First-principles data

crystal  space group  case  method  γ_surf [J m⁻²]
tetragonal Zr9S2  I41/amd, no. 141  (110) surface, 2 Zr termination above 2 Zr and 2 Zr  r2SCAN  1.83